At the DFT-r2SCAN level, SrCd2 (P63/mmc) shows a net spin moment of 0.00 μB/atom.
At the vdW-DF3-opt2 level, KF5 (Fmm2) shows a net spin moment of 0.00 μB/atom.
At the r2SCAN+rVV10 level, BiSbSe2S (P3m1) shows a net spin moment of 0.00 μB/atom.
According to DFT-HSE06, CaSnN2 (I-42d) has a net spin moment of 0.00 μB/atom.
At the r2SCAN+rVV10 level, KAuTe (P63/mmc) shows a net spin moment of 0.00 μB/atom.
At the optB86b-vdW level, Hg3In2Se6 (Cm) shows a net spin moment of 0.00 μB/atom.
According to r2SCAN+D4, Si2AsH (Pnma) has a net spin moment of 0.00 μB/atom.
According to DFT-r2SCAN, BaCu4Ga4 (I4/m) has a net spin moment of 0.00 μB/atom.
At the DFT-r2SCAN level, LiPtGe (P6_3/mmc) shows a net spin moment of 0.00 μB/atom.
At the rev-vdW-DF2 level, TiAsTe (Immm) shows a net spin moment of 0.00 μB/atom.
According to r2SCAN+rVV10, LiGe2SbO6 (C2/c) has a net spin moment of 0.00 μB/atom.
According to DFT-r2SCAN, YbNi2Al3 (P6/mmm) has a net spin moment of 0.00 μB/atom.
At the r2SCAN+rVV10 level, CsSb2I7 (Fmm2) shows a net spin moment of 0.00 μB/atom.
According to r2SCAN+rVV10, H2SeO4 (P-4) has a net spin moment of 0.00 μB/atom.
At the DFT-r2SCAN level, Cs2BiReO6 (P3m1) shows a net spin moment of 0.00 μB/atom.
At the DFT-r2SCAN level, Zr4PdZn (I422) shows a net spin moment of 0.00 μB/atom.
At the DFT-r2SCAN level, NiPS (Pmn21) (remark: the magnetic order is undecided) shows a net spin moment of 0.18 μB/atom.
According to DFT-r2SCAN, MgFe2B2 (I4/mmm) has a net spin moment of 0.00 μB/atom.
According to DFT-r2SCAN, VCrSi4 (F222) has a net spin moment of 0.17 μB/atom.
At the DFT-r2SCAN level, YNiSi (I4_1md) shows a net spin moment of 0.00 μB/atom.
At the DFT-HSE06 level, CaB3C4N (Pmm2) shows a net spin moment of 0.00 μB/atom.
At the DFT-HSE06 level, Ba3In2O5F2 (I4/mmm) shows a net spin moment of 0.00 μB/atom.
At the r2SCAN+rVV10 level, MgAl2F8 (C222) shows a net spin moment of 0.00 μB/atom.
At the DFT-r2SCAN level, RbWB3O8 (P1) shows a net spin moment of 0.00 μB/atom.
According to DFT-r2SCAN, ZrTiH2 (Pmmm) has a net spin moment of 0.00 μB/atom.
At the DFT-r2SCAN level, Na13Ac3C2P2 (P4/mmm) shows a net spin moment of 0.00 μB/atom.
At the DFT-r2SCAN level, LiTi3In2 (P4/mmm) shows a net spin moment of 0.00 μB/atom.
At the DFT-r2SCAN level, Zr2Pt (I4/mmm) shows a net spin moment of 0.00 μB/atom.
According to DFT-PBEsol, SrPd2As2 (I4/mmm) has a net spin moment of 0.00 μB/atom.
According to DFT-r2SCAN, NaGa2 (P4/nmm) has a net spin moment of 0.00 μB/atom.
At the DFT-r2SCAN level, LaSc3Al4 (P4/mmm) shows a net spin moment of 0.00 μB/atom.
At the rev-vdW-DF2 level, Tl2PtBr4 (P4/mmm) shows a net spin moment of 0.00 μB/atom.